[RPBE//rev-vdW-DF2] the reaction H2* → 2 H* on Mo(110) precovered with 1.7 (CH3)3CN per nm², 1.75 nm² cell (remark: the clean surface's cell may differ in width): energy of the transition state less that on the clean surface, both relative to the gas = 0.05 eV
[r2SCAN+rVV10//rev-vdW-DF2] reaction Ru(cyclo[CCHCHCHCHCH])(chd)* → Ru(chd)* + cyclo[CCHCHCHCHCH]* on Ru(0001) precovered with 7.5 CO per nm², 1.59 nm² cell, chd: 1,3-cyclohexadiene (remark: the same calculation in rev-vdW-DF2 missed its lab check on clean surfaces' barriers; the clean surface's cell may differ in width): energy of the transition state less that on the clean surface, both relative to the gas = 0.71 eV